Calculated properties

| Formula | Space group | System | Theory | Result |
|---|---|---|---|---|
| CrFe$_{2}$Ir$_{9}$ | #164 | - | TM | formation energy -0.08 eV/atom |
| ordered Hf$_{0.75}$Ti$_{0.25}$O$_{2}$ | #12 | -1.6% biaxial strain in the (001) plane | SevenNet-0 (machine-learned potential) | volume 12.0 Å³/atom |